Computed values

Cd₂TaAlB₈ (No. 191) / MS0 / formation energy per atom 0.05 eV/atom
Hf2V2CN3 (P4/mmm) / DFT-HSE06 (remark: doubtful: it includes the strain energy of another functional's geometry) / formation energy per atom -1.35 eV/atom